Formula  Symmetry  System  Theory  Remark  Result
tetragonal AlTi2YC  P4/mmm  -  SCAN+rVV10  doubtful: the cell and its end members may not have kept one structure  excess enthalpy over a mechanical mixture of Pm-3m Y3AlC and Pm-3m Ti3AlC 157.7 meV per atom
orthorhombic Ga2Pd3B  Pmm2  -  DFT (PBEsol)  -  bulk modulus K 166 GPa
HfTiVSi6  Cm  -  r2SCAN meta-GGA  -  cell volume per atom 14.2 Å³ per atom
trigonal In2CuAgNi2  P3m1  -  SevenNet-l3i5 (machine-learned potential)  without LO-TO splitting  highest Γ-point phonon frequency 190 cm⁻¹
cubic GaW3  Pm-3n  -  TM  -  theoretical energy gap 0.00 eV
monoclinic AlCoSi  P2_1/m  external pressure of 9 GPa  HSE06 hybrid DFT  -  cell volume per atom 12.6 Å³ per atom
tetragonal Pd2CaP2  P4/mmm  -  r²SCAN-L  -  cell volume per atom 17.1 Å³ per atom
cubic InLuLiCa  F-43m  -  HSE06 hybrid DFT  -  theoretical energy gap 0.00 eV
rhombohedral Zn2Cd3Se2Te3  R3m  (0001) plane strained biaxially by +1.5%  r2SCAN meta-GGA  -  elastic strain energy 3.640 meV per atom; average in-plane normal stress (+ tensile, − compressive) 1.273 GPa
orthorhombic CuNiRhTi  Pmmm  -  HSEsol  -  lowest optical phonon frequency at Γ (imaginary shown as negative) 167.9 cm⁻¹
orthorhombic Co2MoW2Ta  Fmm2  -  DFT (PBEsol)  -  aggregate compressional wave velocity V_P 5.632 km s⁻¹; transverse wave speed c_T in a polycrystalline solid 3.032 km s⁻¹; Debye temperature from elastic wave velocities 417.6 K
monoclinic YHgOSe  C2  -  WC  -  cell volume per atom 20.4 Å³ per atom